[LDA] MoS2Se2W in P3m1, scandium replacing molybdenum, 1 in 4 (remark: doubtful: it includes the strain energy of another functional's geometry): substitution energy = 0.16 eV
[PBEsol] GaInP2 in R-3m, neutral gallium antisite on the phosphorus site, 28-atom cell: density of states within about 0.4 eV of the Fermi level = 0.334 states/eV per atom
[PBE+D3(BJ)] Bi2Sb4Se2Te7 in Cm, sheet, 2 layers (remark: doubtful): electron affinity = 4.55 eV
[HSE06] GeSb2STe3 in R3m, sheet, 2 layers (remark: doubtful): ionization potential = 5.00 eV
[vdW-DF-C09] Ge3LaRh (100) surface in I4mm, 6.6 Å film: work function = 3.87 eV
[PBEsol] karelianite (O3V2), (0001)-oriented surface, 4.7 Å film: mean distance to the nearest neighbour = 1.818 Å, distance between the film's outermost nuclei = 3.653 Å, shortest distance between two atoms = 1.784 Å
[revPBE] AlAs2In2P (11-20) surface in P3m1, 4.2 Å film: ionization potential = 5.30 eV
[PBE] anticotunnite Na2S (010) surface, 6.5 Å film: ionization potential = 4.12 eV
[PET-OMAD-S (machine-learned potential)] Ti2NbTa2C5 in Cm, neutral Nb-on-Ti antisite (site 1 of 2), 30-atom cell, from the pure elements: formation energy = 0.85 eV
[PBEsol] AgAuCoGa (110) surface in P4mm, 4.1 Å film: mean distance to the nearest neighbour = 2.485 Å, distance between the film's outermost nuclei = 2.586 Å, shortest distance between two atoms = 2.351 Å
[r2SCAN] SnPbO2 in P4/nmm, sheet, 3 layers (remark: doubtful): electron affinity = 2.25 eV
[HSE06@PBE] GaInSe2 in P3m1, two-dimensional crystal, 3 layers (remark: doubtful): ionization potential = 5.66 eV
[PBEsol] NiPtZr2 (010) surface in Amm2, 10.1 Å film: density of states within about 0.2 eV of the Fermi level = 0.938 states/eV per atom
[r2SCAN] CuPt-ordered AsIn2Sb (11-20) surface in R3m, 6.7 Å film (remark: doubtful: it includes the strain energy of another functional's geometry): surface energy = 0.50 J/m2
[LDA] NbN, (11-20) film, about 9 Å thick, with Al for the outermost Nb: work function = 3.78 eV
[MACE-MPA-0 (machine-learned potential)] Li16Nb2N8O in R-3, neutral O interstitial, 27-atom cell, from the pure elements: formation energy = -0.41 eV